compound, space group, case, theory, remark, result
AtIBr2, "Cmc2_1, No. 36", at 2 GPa, HSE06+D3(BJ), doubtful, hole effective mass mh* harmonically averaged over directions 1.148 m0
C10H12N2, P21/c, at 2 GPa, non-SCC DFTB+LJ (tight binding), doubtful, hole effective mass mh* harmonically averaged over directions 8.449 m0
Mg4STe3, P3m1, -, r2SCAN meta-GGA, -, hole effective mass mh* harmonically averaged over directions 0.572 m0; G_VRH 14.31 GPa; isotropic Young's modulus in the Voigt–Reuss–Hill (VRH) scheme 38.47 GPa; C11 61.23 GPa; C12 32.35 GPa
Be3Mg3SeTe5, "P3m1, No. 156", -, DFT-LDA, -, hole effective mass mh* harmonically averaged over directions 0.503 m0
C6H4ClNO, P21, -2% biaxial strain in the (100) plane, rev-vdW-DF2, doubtful, hole effective mass mh* harmonically averaged over directions 2.494 m0
triclinic silver dimolybdate, -, +2% biaxial strain in the (100) plane, DFT (PBEsol), doubtful, hole effective mass mh* harmonically averaged over directions 2.251 m0
K2CdSnI6 (potassium cadmium tin iodide), "R3, No. 146", "+2% biaxial strain in the (0001) plane, other dimensions held", MGGAC, -, hole effective mass mh* harmonically averaged over directions 0.999 m0
SbNO2Cl6, "Cmmm, No. 65", -, r2SCAN+D3(BJ), doubtful, hole effective mass mh* harmonically averaged over directions 1.677 m0